Mo adatom on free-standing 1L 1H-WS2 with a V_W + 3V_S defect complex of adjacent sites, cut from the upper face / RPBE on r2SCAN+rVV10 geometries (remark: not checked against measurements; the top is a crossing of two electronic states; assumes that the spin changes freely; leaving the opening costs more) / crossing barrier from the upper face to the lower face, with the landed adatom as initial state 0.06 eV / permeation barrier through the sheet from the lower side, relative to the adsorption site where the atom lands 0.97 eV / permeation barrier across the sheet, referenced to the lowest-energy site 0.98 eV